Simulation summary

Crystal; Space group; System; Method; Result
Cl2 I2 Ta1; Immm, no. 71; substitutional F on the Cl site, host decomposition products as atomic reservoirs; r2SCAN+rVV10 with HSE06 band edges; formation energy with Fermi level at valence band top (charge 0) 0.09 eV
B4 Mn1; Immm, no. 71; (110) surface, terminated by 2 B over Mn; r²SCAN; outer atoms move out from slab middle (B) -0.12 Å
Ni2 P2 Sr1; I4/mmm, no. 139; neutral missing P atom, at the P-rich extreme; r²SCAN; "unrelaxed formation energy 2.47 eV; change of net moment 0.0 μB"
SrPdAu4; P-6m2; (0001) surface, ending in SrPdAu over 3 Au; r²SCAN; work function 3.90 eV